Calculated properties

PET-OMat-S+D3(BJ) (machine-learned potential) run on VSe2N3Cl2 (P-1) finished: volume = 19.0 Å³/atom
HSE run on wolframite-type InTaO4, Pt_In, 12.5% Pt-doped finished: lattice constant a = 4.820 Å, lattice constant b = 5.803 Å, lattice constant c = 5.155 Å, mean distance from the doped site to its 6 nearest neighbours = 2.117 Å, change in volume per atom = -0.419 %
GGA-PBEsol run on Sr2La6Li3Mg (No. 107) finished: formation energy = 0.14 eV/atom
MS-B86bl run on Ba3FeRuO8 (No. 160) (remark: doubtful: the average over energy may be far from the value at the Fermi level itself, and can even change the other way) finished: density of states within about 0.4 eV of the Fermi level = 0.377 states/eV per atom
r²SCAN run on La2Au2Al (P4/mbm), (101) surface, 10.8 Å film finished: surface energy = 1.01 J/m2
r²SCAN run on Ti2Rh2ZnCu (No. 12) finished: formation energy = -0.56 eV/atom
r²SCAN run on Ca2Pd6As3 (No. 189), (10-10) surface plane, 6.3 Å thick layer finished: work function = 3.79 eV
r²SCAN run on MgY3Ag4 (P4/mmm), neutral Y vacancy (site 1 of 3), 32-atom cell finished: mean outward shift of the defect site's first shell of neighbours = 0.097 Å, largest shift of a host atom = 0.134 Å